| Compound | Space group | Case | Theory | Remark | Result |
|---|---|---|---|---|---|
| Ag<sub>2</sub>Sr<sub>3</sub> | R-3, no. 148 | neutral Ag on the Sr site (4-fold site), 30-site supercell | r²SCAN | - | density of states within about 0.4 eV of the Fermi level 0.668 states/eV per atom |
| LaAlWO6 | P312 | (11-20) surface, 5.1 Å film | HISS+SOC | - | ionization potential 9.09 eV |
| Zn<sub>12</sub>RuFe<sub>3</sub> | Amm2, no. 38 | - | PET-OMat-S (machine-learned potential) | not the ground state | shear modulus (Hill average) 53.92 GPa; Young's modulus (Hill average) 140.1 GPa; highest zone-centre vibration of the computed cell 244.1 cm⁻¹; energy of mixing from RuZn3 and FeZn3 in the I4/mmm structure -2.749 meV/atom; Poisson's ratio (Hill average) 0.299; longitudinal speed of sound in a polycrystal 4.830 km/s |
| YFe2GeP | I4mm | (100) surface, 5.8 Å film | LDA | - | magnetic moment 0.21 μB/atom |
| LaO<sub>2</sub> (010) | Amm2, no. 38 | t<sub>film</sub> = 3.7 Å | HSE06 | - | computed smallest direct gap 3.736 eV |
| Ir<sub>3</sub>Cr (311) | Pm-3m, no. 221 | t<sub>film</sub> = 4.6 Å | r²SCAN | doubtful | surface energy 3.08 J/m2 |
| Na3AlAs2 | Ibam | Sn substituting for As, 1 in 16 | DD-r2SCANH | - | computed gap between filled and empty levels 1.104 eV; net spin moment of the cell 1 μB; largest spin moment on one atom 0.289 μB |
| Co<sub>3</sub>Fe<sub>4</sub> (10-11) | R-3m, no. 166 | t<sub>film</sub> = 10.1 Å | HSE06 | - | work function 3.87 eV |
| V4AgTe8 | I-4m2 | - | HSE06 | - | density of states within about 0.4 eV of the Fermi level 0.246 states/eV per atom; spin polarisation near the Fermi level -18.76 %; largest spin moment on one atom 2.048 μB |
| WSTe | Pm, no. 6 | free-standing 2D crystal, 2-layer-thick film | sX-LDA | - | computed smallest direct gap 1.346 eV |
| Sc4CBiPb | Cmcm | - | PET-OMat-S (machine-learned potential) | - | shear modulus (Hill average) 39.45 GPa; Young's modulus (Hill average) 99.83 GPa; highest zone-centre vibration of the computed cell 541.1 cm⁻¹; energy of mixing from Sc4CPb2 and Sc4CBi2 in the I4/mmm structure -8.205 meV/atom; Poisson's ratio (Hill average) 0.265; longitudinal speed of sound in a polycrystal 4.346 km/s |
| AlIrTiMg (110) | F-43m, no. 216 | t<sub>film</sub> = 4.4 Å | PET-OMAD-S (machine-learned potential) | - | surface energy 1.48 J/m2 |
| ZrSnSe4 | P2/c | - | LDA | - | computed smallest direct gap 0.276 eV |
| In<sub>2</sub>AlSe<sub>3</sub> | P1, no. 1 | free-standing 2D crystal, 1-layer | r2SCAN+D3(BJ) | - | computed smallest direct gap 2.551 eV |
| Ca<sub>4</sub>N<sub>2</sub>ClI | R-3m, no. 166 | - | PET-OMAD-S (machine-learned potential) | - | lowest optical phonon at the zone centre (negative if imaginary) 68.74 cm⁻¹ |
| PtCo<sub>7</sub> | Fm-3m, no. 225 | - | r²SCAN | - | density 10.89 g/cm³; mean distance to the nearest neighbour 2.539 Å; lattice constant a 7.182 Å; mean distance from Co to its 12 nearest neighbours 2.539 Å; mean distance from Pt to its 12 nearest neighbours 2.539 Å |
| BaCaZnIn | F-43m | (110) surface, 8.3 Å film | HSE06 | - | work function 2.98 eV |
| TaFeMn<sub>2</sub>O<sub>6</sub> | R3, no. 146 | - | SOGGA | - | largest spin moment on one atom 4.350 μB |
| PdBaGe<sub>2</sub> (11-20) | R-3m, no. 166 | t<sub>film</sub> = 4.3 Å | r²SCAN | doubtful | work function 3.00 eV |
| BiTi<sub>2</sub>Hf<sub>2</sub>Sb | I4mm, no. 107 | substitutional Ga impurity at the Sb site, 1/5 substitution | r2SCAN-L | - | density of states within about 0.4 eV of the Fermi level 0.706 states/eV per atom |
| Ir<sub>2</sub>Rb<sub>3</sub>CsCl<sub>2</sub>Br<sub>10</sub> | Pmm2, no. 25 | - | LDA | doubtful: it includes the strain energy of another functional's geometry | formation energy -1.36 eV/atom |
| V7Zn | R-3m | Mg substituting for Zn, 1 in 4 | HSE03 | - | density of states within about 0.4 eV of the Fermi level 0.865 states/eV per atom |
| RuY<sub>6</sub>I<sub>10</sub> | P-1, no. 2 | neutral interstitial Y, 34-atom supercell, elemental reference states | r2SCAN+D3(BJ) | - | formation energy 0.45 eV |
| Mn4Fe2GeSi | P-4m2 | neutral Ge-on-Mn antisite (site 1 of 3), 32-atom cell, from the pure elements | PBEsol | doubtful | formation energy 0.48 eV |
| Ru<sub>2</sub>Ti<sub>3</sub> (110) | P4/mmm, no. 123 | t<sub>film</sub> = 4.3 Å | r²SCAN | - | work function 4.20 eV |
| TiMo2W3PtAl | P1 | - | PBEsol | - | formation energy -0.18 eV/atom |
| Zr5Cu2Al | C2/m | Ga substituting for Al, 1 in 4 | r2SCAN+SOC | doubtful: it includes the strain energy of another functional's geometry | substitution energy -0.12 eV |
| ordered Hf<sub>0.5</sub>Zr<sub>0.5</sub>Ni<sub>2</sub> | F-43m, no. 216 | neutral Hf on the Zr site, 24-atom supercell, elemental reference states | HSE06 | doubtful: it includes the strain energy of another functional's geometry | formation energy -0.22 eV |
| HfTaNbC3 | P3m1 | Si substituting for C (site 5 of 6), 1 in 24 | PET-OMat-S (machine-learned potential) | - | substitution energy 2.53 eV |
| Hf5RhSb2 | I4/mcm | (101) surface, 9.8 Å film | PBEsol | - | work function 3.78 eV |
| ordered Sn<sub>0.5</sub>Ge<sub>2.5</sub>C | P1, no. 1 | neutral missing Sn atom, 32-atom supercell, elemental reference states | HSE06 | doubtful: it includes the strain energy of another functional's geometry | formation energy 3.14 eV |
| Ti3AuC | Pm-3m | O substituting for C, 1 in 8 | r²SCAN | doubtful | substitution energy -3.56 eV |